First-principles data

At the MACE-MPA-0 (machine-learned potential) level, the (100) surface of TaWMo intermetallic (space group Fmm2, no. 42) (film thickness 6.4 Å) shows a surface formation energy of 3.5 J/m².
At the r2SCAN level, the (101̄0) surface of copper diselenide (CuSe₂) (space group P6₃/mmc, no. 194) (film thickness 9.8 Å) shows a DOS within ~0.2 eV of EF of 0.543 states/eV per atom.
At the AM05 level, an iridium-on-platinum substitution (IrPt) in NiAs-type SnPt (space group P6₃/mmc, no. 194) (on 1 of 16 sublattice sites) (remark: doubtful) shows a DOS within ~0.4 eV of EF of 0.346 states/eV per atom.
According to HSE06, the (001) surface of Bi3GaO6 (space group P21/c) (12.2 Å film) (remark: doubtful: the cells may differ in a second way, such as a distortion that only some of them made, so their differences needn't come from the stated change) has an ionization energy of 5.2 eV.
According to r2SCAN, Ca2IrPtN2 (space group Pmmm) has a volume per atom of 17 Å^3/atom.
At the HISS+SOC level, the (010) surface of La2AlSi (space group Pmc21) (6.1 Å film) (remark: doubtful: it includes the strain energy of another functional's geometry) shows a surface formation energy of 1.1 J/m².
According to PBEsol, a (110)-oriented SrSiAs₂ surface (space group I4̄2d, no. 122) (film thickness 10.1 Å) has an ionization energy of 4.3 eV.
At the vdW-DF2 level, the (110) surface of CoAg₂Al₂ intermetallic (space group I4mm, no. 107) (film thickness 14.6 Å) shows a magnetic moment of 0.1 Bohr magnetons per atom.
At the SOGGA level, neutral interstitial mercury (Hgᵢ) in ordered Hg₀.₅Zn₀.₅Se (space group P3m1, no. 156) (48 atoms per supercell, pure elements as reference) (remark: doubtful: it includes the strain energy of another functional's geometry) shows a formation energy E_f of 1.2 eV.
According to r²SCAN+SOC, the (112̄0) surface of Pt₂SnBi intermetallic (space group P6̄m2, no. 187) (film thickness 8.5 Å) has a calculated bandgap energy of 0.0 eV.
At the r2SCAN level, Sb substituting for Al (site 1 of 2) in D022 NbAl3 (space group I4/mmm) (1 in 27) shows a unit-cell edge length a of 3.851 Å, a unit cell dimension c of 8.621 Å, an average distance from the dopant site to its 12 nearest neighbors of 2.880 Å and a relative change in volume per atom of 1.394 %.
According to PBEsol, Cd substituting for Zn (site 2 of 3) in Ca2Pt3PdZn4 (space group P-4m2) (1 in 16) has a DOS within ~0.4 eV of EF of 0.324 states/eV per atom.
At the r²SCAN+SOC level, Pb substituting for Ge (site 2 of 2) in Sr2AuGe3 (space group Fmmm) (1 in 12) (remark: doubtful: it includes the strain energy of another functional's geometry) shows a substitution energy of 0.7 eV.
According to LDA, a scandium-on-aluminum substitution (ScAl) in nickel aluminate (NiAl₂O₄) (space group I4₁/amd, no. 141) (on 1 of 8 sublattice sites) (remark: doubtful: it includes the strain energy of another functional's geometry) has a substitution energy of -0.5 eV.
According to HSE06, a lead-on-molybdenum substitution (PbMo) in Zn₂Mo₃O₈ (zinc molybdenum oxide) (space group P6₃mc, no. 186) (on 1 of 6 sublattice sites) (remark: doubtful: the cells may differ in a second way, such as a distortion that only some of them made, so their differences needn't come from the stated change) has a substitution energy of 5.6 eV.
According to r2SCAN, Zr₄TaC₄ (zirconium tantalum carbide) (space group I4/m, no. 87) has a DOS within ~0.2 eV of EF of 0.454 states/eV per atom.